DFT results

1. wurtzite AlN in P63mc, Ge on Al's site next to Li on Al's site, charge +1, spin 1, about C1 symmetry, nucleus: Al with 4 N at 1.87 to 1.90 Å, 4.62 Å from the atom with the most spin: DD-PBE0 on HSE06 geometries (remark: the ground state is unsure) ²⁷Al CQ 5.10 MHz, integrated spin magnetization in the atom's Voronoi volume -0.004 electrons
2. alpha-Al₂O₃ in R3̄c, #167, Al vacancy paired with a C atom occupying an Al lattice site (V_Al–C_Al), charge 0, spin 1, about C1 symmetry, nucleus: Al with 6 O at 1.81 to 2.05 Å, 10.75 Å from the atom with the most spin: PBEsol on HSE06 geometries (remark: the ground state is unsure) ²⁷Al CQ 5.60 MHz, integrated spin magnetization in the atom's Voronoi volume -0.004 electrons